{"compound": "PtS", "space_group": "#84", "system": "Zr substituting for Pt (site 1 of 3), site fraction 1/16", "method": "vdW-DF2", "calculated E_gap (HOMO-LUMO) [eV]": 0.000}
{"compound": "Pb8S4Se3Te", "space_group": "#2", "system": "neutral Se vacancy (site 2 of 2), 32-site supercell", "method": "HISS+SOC", "calculated E_gap (HOMO-LUMO) [eV]": 0.073}
{"compound": "tetragonal double perovskite Sr2ZnWO6", "system": "K substituting for Sr, site fraction 1/6", "method": "DFT-PBEsol", "calculated E_gap (HOMO-LUMO) [eV]": 0.000}
{"compound": "Sn3GeSi2", "space_group": "#156", "system": "P substituting for Sn (site 5 of 6), site fraction 1/18", "method": "SG4", "calculated E_gap (HOMO-LUMO) [eV]": 0.000}